## Y4GaCBi (Cmcm)
DFT-r2SCAN results
Y 4d orbital occupancy per atom: 1.9
Ga 4s orbital occupancy per atom: 1.3
centroid of the occupied Ga 4s PDOS (EF = 0): -6.02 eV
Ga 4p orbital occupancy per atom: 2.7
centroid of the occupied Ga 4p PDOS (EF = 0): -1.25 eV
C 2p orbital occupancy per atom: 3.3

## Y₂NICl₂ (#12)
r2SCAN+rVV10 results
Y 4d orbital occupancy per atom: 1.6
occupied Y 4d band center relative to the valence band maximum: -2.51 eV
N 2p orbital occupancy per atom: 4.1
occupied N 2p band center relative to the valence band maximum: -1.02 eV
I 5p orbital occupancy per atom: 5.3
occupied I 5p band center relative to the valence band maximum: -1.76 eV